formula & symmetry & theory & result \\
\hline
AgHg$_2$InSe$_3$S & Cm & PET-OMat-S (machine-learned potential) & polycrystalline shear modulus in the Voigt-Reuss-Hill approximation 13.41 GPa; VRH Young's modulus 36.24 GPa; largest normal-mode wavenumber at the simulation cell's Brillouin-zone center 253.7 cm⁻¹; E$_{mix}$ (ref. AgHg$_2$InS$_4$ and AgHg$_2$InSe$_4$, both Cm) 8.142 meV per atom; isotropic Poisson ratio (VRH) 0.352; polycrystalline longitudinal elastic wave velocity v$_l$ 3.026 km s⁻¹ \\
Al$_3$BN$_2$As$_2$ & Cm & PET-MAD-S 1.6 (machine-learned potential) & polycrystalline shear modulus in the Voigt-Reuss-Hill approximation 69.40 GPa; VRH Young's modulus 176.1 GPa; isotropic Poisson ratio (VRH) 0.269; polycrystalline longitudinal elastic wave velocity v$_l$ 7.399 km s⁻¹; polycrystalline transverse sound velocity 4.162 km s⁻¹; Debye temperature from elastic constants 572.5 K \\